Computed values

compound	system	functional	remark	Bader charge on Si at the site of attack [e]	net Bader charge on the departing O [e]	Bader effective charge of the S atom originating from the molecule [e]	net atomic charge of the transferred H from Bader analysis [e]
carbon-doped oxide (SiCOH) with two CH3 for every three Si (amorphous Si27C18O45H54 model)	reaction Si-O + H2S → Si-SH + H-O of one molecule with one Si-O bond, TS, one site selected for a low TS, site geometry: d(Si–O) = 1.63 Å, ∠Si–O–Si = 140°, neighbors: 3 O + 1 C (attacked Si), 2 Si (leaving O)	r2SCAN+rVV10	the glass is a bond-switching model	3.00	-1.51	-0.60	0.64